HSE gives V<sub>Ag</sub><sup>0</sup> (next to 11 Ag and 1 Pd) in tetragonal PdAg<sub>8</sub> (space group I4/mmm, #139) (periodic cell with 27 atoms) an electronic density of states near the Fermi level (within about 0.4 eV) of 0.201 states/eV per atom.